First-principles data

crystal & system & theory & remark & mean adsorption energy per O atom (O taken from gaseous H2O minus H2, negative if exothermic) [eV] \\
\hline
layer of atomic O on the Al-terminated Al3Ti(110) surface & 5.7 O/nm² & r2SCAN+rVV10 on rescaled rev-vdW-DF2 geometries & the same calculation in rev-vdW-DF2 missed its lab check on pure metals; metastable, as a structure with another adatom moved lies lower & -1.93 \\
layer of atomic O on the Al-terminated Al3Ta(110) surface & 10.0 O/nm² & BEEF-vdW on rescaled rev-vdW-DF2 geometries & the same calculation in rev-vdW-DF2 missed its lab check on pure metals; metastable, as a structure with one of the layer's atoms under the surface lies lower & -1.52 \\
layer of atomic O on the Al/Rh-terminated RhAl(110) surface & 10.6 O/nm² & BEEF-vdW on rescaled rev-vdW-DF2 geometries & the same calculation in rev-vdW-DF2 missed its lab check on pure metals; the layer reconstructs the surface, and other reconstructions may be lower & -0.52 \\
layer of atomic O on the Si-terminated NiSi2(111) surface & 5.9 O/nm² & RPBE on rescaled rev-vdW-DF2 geometries & the same calculation in rev-vdW-DF2 missed its lab check on pure metals; the layer reconstructs the surface, and other reconstructions may be lower; metastable, as a structure with a displaced host atom lies lower & -0.11 \\
layer of atomic O on the Si-terminated TaSi2(10-12) surface & 4.9 O/nm² & r2SCAN+rVV10 on rescaled rev-vdW-DF2 geometries & the same calculation in rev-vdW-DF2 missed its lab check on pure metals & -1.54 \\
layer of atomic O on the Al/Sc-terminated Al3Sc(111) surface & 10.3 O/nm² & r2SCAN+rVV10 on rescaled rev-vdW-DF2 geometries & the same calculation in rev-vdW-DF2 missed its lab check on pure metals; the layer reconstructs the surface, and other reconstructions may be lower & -2.42 \\
layer of atomic O on the Al-terminated θ-CuAl2(001) surface & 9.6 O/nm² & BEEF-vdW on rescaled rev-vdW-DF2 geometries & the same calculation in rev-vdW-DF2 missed its lab check on pure metals; the layer reconstructs the surface, and other reconstructions may be lower & -2.06 \\
a layer of atomic O on the stepped Ir(211) surface & 9.6 O atoms/nm² & rev-vdW-DF2 & this method missed its lab check on pure metals & 0.63 \\
layer of atomic O on the Ni/Si-terminated NiSi(111) surface & axes b < a < c, 10.4 O atoms/nm² & BEEF-vdW on rescaled rev-vdW-DF2 geometries & the same calculation in rev-vdW-DF2 missed its lab check on pure metals; the layer reconstructs the surface, and other reconstructions may be lower & -1.17 \\
layer of atomic O on the Si-terminated NbSi2(10-12) surface & 4.9 O/nm² & RPBE on rescaled rev-vdW-DF2 geometries & the same calculation in rev-vdW-DF2 missed its lab check on pure metals & -1.00 \\
a layer of atomic O on the Al/Ir-terminated IrAl(110) surface & 9.8 O atoms/nm² & RPBE on rescaled rev-vdW-DF2 geometries & the same calculation in rev-vdW-DF2 missed its lab check on pure metals & -0.05 \\
layer of atomic O on the Si-terminated Mo3Si(110) surface & 4.4 O/nm² & rev-vdW-DF2 & this method missed its lab check on pure metals & -0.83 \\
layer of atomic O on the Si-terminated tetragonal MoSi2(112) surface & 4.8 O/nm² & r2SCAN+rVV10 on rescaled rev-vdW-DF2 geometries & the same calculation in rev-vdW-DF2 missed its lab check on pure metals & -1.13 \\